{"formula": "P-6m2 GaSe(0001) on Fm-3m Li2O(111)", "xc": "r2SCAN+rVV10 with HSE06 band edges", "valence band offset (GaSe relative to Li₂O) [eV]": -0.197, "conduction band offset (GaSe relative to Li₂O) [eV]": -5.08}
{"formula": "ZrO₂(100) [Pca2₁]/BaSe(100) [Fm3̄m] heterostructure", "xc": "r2SCAN+rVV10 with HSE06 band edges", "valence band offset (ZrO₂ relative to BaSe) [eV]": -2.41, "conduction band offset (ZrO₂ relative to BaSe) [eV]": 0.425}
{"formula": "Pnma YScO3(110) on C2/c SnNb2O6(100)", "xc": "r2SCAN+rVV10 with HSE06 band edges", "valence band offset (YScO₃ relative to SnNb₂O₆) [eV]": -1.48, "conduction band offset (YScO₃ relative to SnNb₂O₆) [eV]": 2.34}
{"formula": "PtO₂(010) [Pnnm]/MgB₉N(011̄5) [R3̄m] heterostructure", "xc": "r2SCAN+rVV10 with HSE06 band edges", "valence band offset (PtO₂ relative to MgB₉N) [eV]": -0.463, "conduction band offset (PtO₂ relative to MgB₉N) [eV]": -0.703}
{"formula": "CdTe(100) [F4̄3m]/ZnGeP₂(110) [I4̄2d] heterostructure, lattice match 2", "xc": "r2SCAN+rVV10 with HSE06 band edges", "valence band offset (CdTe relative to ZnGeP₂) [eV]": -0.283, "conduction band offset (CdTe relative to ZnGeP₂) [eV]": -0.859}
{"formula": "Rb₂PtCl₆(111) [Fm3̄m]/MgCl₂(0001) [P3̄m1] heterostructure", "xc": "r2SCAN+rVV10 with HSE06 band edges", "valence band offset (Rb₂PtCl₆ relative to MgCl₂) [eV]": 1.60, "conduction band offset (Rb₂PtCl₆ relative to MgCl₂) [eV]": -2.39}
{"formula": "Te(101̄0) [P3₁21]/As₂Te₃(201) [C2/m] heterostructure", "xc": "r2SCAN+rVV10 with HSE06 band edges", "valence band offset (Te relative to As₂Te₃) [eV]": 0.360, "conduction band offset (Te relative to As₂Te₃) [eV]": 0.106}
{"formula": "GeTe(100) [Fm3̄m]/PbBrF(001) [P4/nmm] heterostructure", "xc": "r2SCAN+rVV10 with HSE06 band edges", "valence band offset (GeTe relative to PbBrF) [eV]": 3.07, "conduction band offset (GeTe relative to PbBrF) [eV]": 0.0875}
{"formula": "R-3m RbLuO2(10-14) on Pm-3m BaZrO3(110)", "xc": "r2SCAN+rVV10 with HSE06 band edges", "valence band offset (RbLuO₂ relative to BaZrO₃) [eV]": 0.748, "conduction band offset (RbLuO₂ relative to BaZrO₃) [eV]": 1.24}
{"formula": "GeO₂(100) [P4₂/mnm]/CsH(100) [Fm3̄m] heterostructure", "xc": "r2SCAN+rVV10 with HSE06 band edges", "valence band offset (GeO₂ relative to CsH) [eV]": -3.55, "conduction band offset (GeO₂ relative to CsH) [eV]": -3.02}
{"formula": "XeF₄(102̄) [P2₁/c]/LaScO₃(100) [Pnma] heterostructure", "xc": "r2SCAN+rVV10 with HSE06 band edges", "valence band offset (XeF₄ relative to LaScO₃) [eV]": -1.20, "conduction band offset (XeF₄ relative to LaScO₃) [eV]": -2.39}
{"formula": "AlAs(110) [F4̄3m]/Ca₃WO₆(001) [P2₁/c] heterostructure, lattice match 4", "xc": "r2SCAN+rVV10 with HSE06 band edges", "valence band offset (AlAs relative to Ca₃WO₆) [eV]": 2.91, "conduction band offset (AlAs relative to Ca₃WO₆) [eV]": 0.273}
{"formula": "Pnma SrCaSn(101) on R-3m RbHoSe2(10-11)", "xc": "r2SCAN+rVV10 with HSE06 band edges", "remark": "4f levels left out", "valence band offset (SrCaSn relative to RbHoSe₂) [eV]": 2.16, "conduction band offset (SrCaSn relative to RbHoSe₂) [eV]": 0.211}
{"formula": "Cs₂PbCl₆(111) [Fm3̄m]/CeO₂(111) [Fm3̄m] heterostructure", "xc": "r2SCAN+rVV10 with HSE06 band edges", "valence band offset (Cs₂PbCl₆ relative to CeO₂) [eV]": -1.30, "conduction band offset (Cs₂PbCl₆ relative to CeO₂) [eV]": -2.36}
{"formula": "B₆O(011̄2) [R3̄m]/Cr₂O₃(011̄2) [R3̄c] heterostructure", "xc": "r2SCAN+rVV10 with HSE06 band edges", "valence band offset (B₆O relative to Cr₂O₃) [eV]": 2.24, "conduction band offset (B₆O relative to Cr₂O₃) [eV]": 0.503}
{"formula": "Cs₂TeCl₆(111) [Fm3̄m]/CdSe(101̄0) [P6₃mc] heterostructure", "xc": "r2SCAN+rVV10 with HSE06 band edges", "valence band offset (Cs₂TeCl₆ relative to CdSe) [eV]": -1.05, "conduction band offset (Cs₂TeCl₆ relative to CdSe) [eV]": 0.683}